DFT results

[HSE] ZrTiTe4 (P2/m), Sc substituting for Zr, 1 in 4 (remark: doubtful: it includes the strain energy of another functional's geometry): substitution energy E_sub = -0.4 eV
[r2SCAN+D3(BJ)] TaW3S2Se6 (Pm), I substituting for Se (site 5 of 6), 1 in 12: substitution energy E_sub = 1.5 eV
[DFT-LDA] CuPS (Pnma), Te substituting for P, 1 in 8 (remark: doubtful: it includes the strain energy of another functional's geometry): substitution energy E_sub = 1.5 eV
[GGA-PBEsol] CsIn3 (F222), Pb substituting for In (6-fold site), 1 in 18: substitution energy E_sub = 0.3 eV